{"formula": "α-cristobalite SiO₂(101) surface with a single-silanol density of 4.9 nm⁻²", "case": "reaction O-MoCl4* + H2O + H2O → O-MoCl3(OH)* + HCl + H2O (co-reactant's ligand exchange; following O-H* + MoCl5 → O-MoCl4* + HCl; the grafted Mo is bonded to one O of the surface), 1.63 nm² surface cell", "xc": "rev-vdW-DF2//r2SCAN+rVV10", "remark": "not checked against measurements", "E_ads of both co-adsorbed molecules before reaction (negative if bound) [eV]": -1.31, "E(separated products) − E(separated reactants) [eV]": 0.11, "reaction energy ΔE, separated reactants → adsorbed products (before desorption) [eV]": -0.71, "energy change on desorption of both gaseous reaction products [eV]": 0.82}
{"formula": "Si(111) terminated with one H per outermost Si atom", "case": "etch step (*Si)3SiH + H2O(g) + H2O(g) → (*Si)2SiH(OH) + *SiH + H2O(g) (H2O breaking the Si-Si back bond, with a second H2O as the proton's relay), 1.15 nm² surface cell", "xc": "HSE06-D3(BJ)//r2SCAN+rVV10", "remark": "not checked against measurements", "pre-reaction coadsorption energy of both molecules, negative when bound [eV]": -0.46, "energy of reaction between the separated reactants and the separated products [eV]": 0.24, "reaction energy before product desorption, relative to the separated reactants [eV]": -0.14, "energy of the desorbed gaseous product relative to its adsorbed state [eV]": 0.38}